Calculated properties

In2Mn3VC2 in P3m1, No. 156 was studied in PBEsol+DMFT, where its largest long-lived d-shell local moment in the paramagnetic state equals 2.018 μ_B and its maximum equal-time d-shell moment equals 2.665 μ_B. Within HSE06, AuBaSi in P63/mmc, No. 194 is found to have an atomic volume of 27.3 Å³ per atom.